Calculated properties

Task: estimate the r²SCAN result for substitutional S on the Ru sublattice at the Σ9 (221)/[1-10] STGB in CsCl-type RuAl (substituting for Ru 1.6 Å from the boundary plane, one solute atom per 0.80 nm²) (remark: not checked against measurements; the solute relaxes over 1 Å off that site).
Answer: segregation energy from substitutional solution in the RuAl bulk (negative when the solute is bound) -1.48 eV

Q: What does r²SCAN give for Cu replacing Ru at the coincidence heterointerface of RuAl(110) and the Ti-terminated (111) face of TiN (one solute atom per 1.64 nm², matched at 13:21 surface cells, rotated by 11.3°, TiN strained by 1.7% and -1.2%) (remark: not checked against measurements; an idealized interface, with no sites tried inside the TiN)?
A: The segregation energy at the most stable site, relative to a substitutional site in bulk RuAl (negative = favorable segregation) is 0.05 eV.

Task: estimate the r²SCAN result for Cl substituting for Al at the metastable form of the coincidence interface of RuAl(110) with O-terminated α-quartz SiO2(0001) (one solute atom per 1.26 nm², matched at 10:6 surface cells, rotated by 0°, SiO2 strained by 1.1% and -1%) (remark: not checked against measurements; an idealized interface, with no sites tried inside the SiO2; the partner has distorted; the clean interface may be only metastable; may not be fully relaxed; the host has moments that may be an artifact; the interface was relaxed in a higher electronic state; the solute relaxes over 1 Å off that site).
Answer: segregation energy at the most stable site, relative to a substitutional site in bulk RuAl (negative = favorable segregation) -4.30 eV